First-principles data

LAK gives PrNi5 (No. 191) (remark: 4f moments left out) a site-resolved spin magnetic moment of Ni of 0.71 Bohr magnetons. Experiment gives NiS (phase not stated) an ordered moment of 1.7 μB (for Ni, antiferromagnetic phase, absolute moment). PBEsol gives millerite (NiS) (R3m) a site-resolved spin magnetic moment of Ni of 0.00 Bohr magnetons.